DFT results

At the HSE06 hybrid DFT level, AlTi4Se4S4 (space group F-43m, No. 216) shows a sizes of the largest moments within atomic spheres (Ti) of 0.60 μB. At the HSE06 hybrid DFT level, CrV5O12 (space group C2, No. 5) shows a sizes of the largest moments within atomic spheres (Cr) of 2.45 μB, a sizes of the largest moments within atomic spheres (V) of 1.42 μB and a sizes of the largest moments within atomic spheres (O) of 0.10 μB. According to HSE06 hybrid DFT, CsAgMnCl4 (space group P21/m, No. 11) has a sizes of the largest moments within atomic spheres (Mn) of 4.30 μB. According to HSE06 hybrid DFT, RbCuInBr6 (space group P1) has a sizes of the largest moments within atomic spheres (Cu) of 0.57 μB. At the HSE06 hybrid DFT level, Zn4MnO5 (space group Cm, No. 8) shows a sizes of the largest moments within atomic spheres (Mn) of 4.02 μB. According to HSE06 hybrid DFT, Ba2BiTe (space group Cmcm) has a sizes of the largest moments within atomic spheres (Bi) of 0.40 μB. According to HSE06 hybrid DFT, HgMnBr4 (space group R-3m, No. 166) has a sizes of the largest moments within atomic spheres (Mn) of 4.59 μB. According to HSE06 hybrid DFT, Mg2UMoO6 (space group R3) has a sizes of the largest moments within atomic spheres (Mo) of 1.71 μB and a sizes of the largest moments within atomic spheres (U) of 1.00 μB. At the HSE06 hybrid DFT level, potassium pentachlorooxomolybdate(V) (space group I4mm, No. 107) shows a sizes of the largest moments within atomic spheres (Mo) of 0.40 μB. At the HSE06 hybrid DFT level, CoSn(SO4)2 (space group P-1, No. 2) shows a sizes of the largest moments within atomic spheres (Co) of 2.64 μB. According to HSE06 hybrid DFT, K2NaFeCl6 (space group Fm-3m, No. 225) has a sizes of the largest moments within atomic spheres (Fe) of 4.12 μB. According to HSE06 hybrid DFT, ZnVP2O7 (space group P-1, No. 2) has a sizes of the largest moments within atomic spheres (V) of 2.21 μB.